First-principles data

Formula; Space group; System; Functional; Remark; Result
tetragonal Ir-Co compound Ir3Co4; I4/mmm; -; DFT-PBEsol; without LO-TO splitting; highest phonon wavenumber at q = 0 (without LO–TO splitting) 271 1/cm
tetragonal LaVNiP2 (lanthanum vanadium nickel phosphide); I-4m2; neutral P vacancy, 25-atom cell, from the pure elements; MACE-MPA-0 (machine-learned potential); -; energy of formation 3.01 eV